Ga2Ir2Sn [Pcca, orthorhombic]
functional: r2SCAN meta-GGA
mean atomic volume: 16.6 Å3/atom

Rh5AsP2 [I4/mmm]
functional: r2SCAN meta-GGA
mean atomic volume: 15.6 Å3/atom

Ba2Cl2Te [I4/mmm, tetragonal]
functional: r2SCAN+rVV10
mean atomic volume: 34.1 Å3/atom

RaPb2TeSe2 [P-3m1]
functional: r2SCAN meta-GGA
mean atomic volume: 34.7 Å3/atom

KCu3Ni3In(P2O7)4 [P2]
functional: r2SCAN+U
mean atomic volume: 11.1 Å3/atom

NaBiHf2O6 [R3]
functional: r2SCAN meta-GGA
mean atomic volume: 13.4 Å3/atom

O64OsW15Zr8 [R3, rhombohedral]
functional: r2SCAN meta-GGA
mean atomic volume: 17.7 Å3/atom

CuCrP2Se6 [C2]
functional: r2SCAN+rVV10
mean atomic volume: 22.2 Å3/atom

AlCo4LiO8 [F-43m, cubic]
functional: HSE06 hybrid DFT
mean atomic volume: 8.8 Å3/atom

As2CaSn [R-3m, rhombohedral]
functional: r2SCAN+rVV10
mean atomic volume: 24.2 Å3/atom

F11H8N3O2Zn8 [P1, triclinic]
functional: HSE06 hybrid DFT
mean atomic volume: 11.6 Å3/atom

Sr3P2H4 [C2/m]
functional: r2SCAN+rVV10
mean atomic volume: 19.3 Å3/atom

Co4Ni5Pt9 [Cmmm, orthorhombic]
functional: r2SCAN meta-GGA
mean atomic volume: 13.2 Å3/atom

O7Pa2Ra2 [Fd-3m, cubic]
functional: r2SCAN meta-GGA
mean atomic volume: 18.4 Å3/atom

CsMo3RbSb3Se3Tc3 [P2_1/m, monoclinic]
functional: r2SCAN+rVV10
mean atomic volume: 26.2 Å3/atom

Ni3GaN [Pm-3m]
functional: HSE06 hybrid DFT
mean atomic volume: 10.4 Å3/atom

FeNaPt2 [Pnma, orthorhombic]
functional: r2SCAN meta-GGA
mean atomic volume: 16.9 Å3/atom

calcium thioaluminate (CaAl2S4) [Fddd, orthorhombic]
functional: r2SCAN meta-GGA
mean atomic volume: 21.9 Å3/atom

BiO12P3Ti [R-3, rhombohedral]
functional: r2SCAN+U+rVV10
mean atomic volume: 13.4 Å3/atom

spinel MnO4Rh2
functional: r2SCAN+U
mean atomic volume: 11.5 Å3/atom

RhIr8HgAl8 [P4/nmm]
functional: r2SCAN meta-GGA
mean atomic volume: 13.9 Å3/atom

ScFe [Pm-3m]
functional: r2SCAN meta-GGA
mean atomic volume: 17.0 Å3/atom

Pd9Sc2Ta [P4/mmm, tetragonal]
functional: r2SCAN meta-GGA
mean atomic volume: 15.5 Å3/atom

TlMg6AlSn8(BO3)16 [R-3]
functional: r2SCAN meta-GGA
mean atomic volume: 9.9 Å3/atom